DFT (r2SCAN) gives Ta<sub>2</sub>FeRh (space group No. 123) a mean Bader charge (Ta) of 0.94 e, a mean Bader charge (Fe) of -0.70 e and a mean Bader charge (Rh) of -1.18 e.